Computed values

When ZnGa4Al5 [P-1] is calculated with HSE12s, the density of states within about 0.4 eV of the Fermi level is 0.322 states/eV per atom.

We ran BLYP on substitutional Pt on the Ag site in Ru6IrAg [P4/mmm] (sublattice concentration 1/4) and found that its density of states within about 0.4 eV of the Fermi level is 1.167 states/eV per atom.

We ran HSE06 hybrid DFT on substitutional O on the N site in Ba2RhAgN [P4/mmm] (sublattice concentration 1/6) and found that its density of states within about 0.4 eV of the Fermi level is 0.337 states/eV per atom.

We ran N12 on Mg2LaPt [Cmcm] and found that its density of states within about 0.4 eV of the Fermi level is 0.583 states/eV per atom.

We ran vdW-DF2 on substitutional Re on the Si site (next to 6 Co and 3 Ti) in TiCoSi [P31m] (sublattice concentration 1/9) and found that its density of states within about 0.4 eV of the Fermi level is 0.928 states/eV per atom.

When a neutral native Hf interstitial in Hf3TaSe8 [P-3m1] (periodic cell with 36 atoms) is calculated with r2SCAN+D3(BJ), the density of states within about 0.4 eV of the Fermi level is 0.254 states/eV per atom.

When Ca2MgGa3Al4 [P-4m2] is calculated with DFT (PBEsol), the density of states within about 0.4 eV of the Fermi level is 0.305 states/eV per atom.

We ran r2SCAN meta-GGA on a neutral missing Pd atom (4-fold site) in Pd3CuO6 [Cmmm] (periodic cell with 30 atoms) and found that its density of states within about 0.4 eV of the Fermi level is 0.510 states/eV per atom.